compound, symmetry, system, functional, DOS near E_F (about ±0.2 eV) [states/eV per atom]
trigonal Ge2SbGaTe5, "P3m1, #156", -1.2% (0001) biaxial strain, RPBE, 0.292